Computed values

* tetragonal (P42/nmc) ZrO2 with Ca on 6.25% of the cation sites and compensating vacancies on 3.12% of the O sites, clamped to the polar phase's (001) plane at +2% biaxial strain, in its own lowest orientation, one quasi-random Zr30Ca2O62 cell: HSE06 on r2SCAN+rVV10 geometries (remark: the same calculation in r2SCAN+rVV10 missed its lab check; the polar phase is strongly distorted; the tetragonal cell is distorted, and is tetragonal only on average) energy referenced to the polar Pca21 film 13.1 meV per formula unit
* InGaZnO4 (P2/m), Hf on In's site next to interstitial F, with its cations ordered, on the In site with 6 O neighbours at a mean 2.19 Å, net spin 1 μB at charge +1 and 0 μB at charge 0, in a metastable form at charge +1: DD-r2SCAN + one-dimensional multiphonon theory with HSE06 coupling (remark: one vibration describes it poorly; other routes probably dominate; such values missed their lab check badly, and real capture can be far faster) direct multiphonon electron capture cross-section at 300 K, charge state +1 2.4e-18 cm²
* alpha-quartz SiO2 (P3221), Zr on Si's site next to interstitial O, net spin 1 μB at charge +1 and 0 μB at charge 0: r²SCAN (remark: it has rearranged away from the named sites; one vibration describes it poorly; from an extrapolated curve; such barriers missed their lab check, and real ones can be far lower) Marcus barrier for conduction-band electron capture by the +1 charge state 1.65 eV, height of the crossing point above the initial-state minimum in the configuration coordinate diagram, hole capture at q = 0 0.21 eV, hole capture barrier from Marcus theory (initial charge state 0) 0.23 eV
* theta-Al2O3 (C2/m), interstitial La, in the lowest form on its migration path: PBEsol (remark: a rival form or path lies close; not checked against measurements) relaxation volume of the defect with charge +3, electron chemical potential at the VBM 25.2 Å³, relaxation volume (charge state +3, electron reservoir at the CBM) 46.7 Å³
* SiO2 on Si0.75Ge0.25(110) strained to Si, Si dangling bond (backed by three Si, a centre of the Pb family) near the interface, 0.7 Å into the Si0.75Ge0.25 from interface 2, total charge 0, reaction: Si-H + H2O → Si-OH + H2: r2SCAN+rVV10 + transition-state theory with a kT/h prefactor (remark: one path at one site in one model; the bonds that change differ from those named; the products have a lower arrangement; not checked against measurements) base-10 logarithm of the reverse rate constant (s⁻¹) including zero-point energy at 125 °C 0.8, base-10 logarithm of the reverse rate constant (s⁻¹) including zero-point energy at 400 °C 6.0
* Y-doped wurtzite AlN with Y on 33.3% of cation sites, (0001) film at +3% biaxial strain, one quasi-random Al32Y16N48 cell, uniform polarization reversal through the layered hexagonal structure: LDA (remark: the same calculation in r2SCAN+rVV10 missed its lab check; real films switch at far lower fields) Ec (intrinsic, max. path slope, forward) 17.2 MV/cm, homogeneous-switching coercive field from the path's steepest slope, backward 17.3 MV/cm
* baddeleyite (zirconium dioxide), Ga dopant on a Zr site complexed with a Ta dopant on a Zr site (Ga_Zr–Ta_Zr), charge +1, spin 1/2, about C1 symmetry: HSE06 (remark: a lower, rearranged state exists) sum of Ga atomic spin populations -0.01 electrons, sum of O atomic spin populations 1.03 electrons, sum of Ta atomic spin populations 0.00 electrons, sum of Zr atomic spin populations -0.03 electrons
* Ti2CN (I41/amd), B migration by the interstitial mechanism, in the fastest direction, within the (001) plane, under 1 bar each of B2H6 and H2, as if the solution stayed dilute and no compound formed: PBEsol + harmonic transition-state theory on rescaled r2SCAN geometries and vibrations (remark: not checked against measurements) log10 permeability in atoms/(m·s) at 100 °C -33.5, log10 permeability in atoms/(m·s) at 400 °C -6.4, log10 permeability in atoms/(m·s) at 800 °C 6.3